Simulation summary

1. interstitial N near the interface of SiO2 on Si3N4, 1.2 Å into the amorphous SiO2 from interface 1, bonded to 1 N at charge +3, bonded to 3 Si at charge -3: HISS (remark: one site in one model; includes a wider rearrangement of the stack; the defect moves or rebonds away from this site; not converged with the cell's size; its depth differs with its charge; the same calculation in HSE06 missed its lab check) (-1/-3) charge transition level above the VBM of amorphous Si3N4 3.33 eV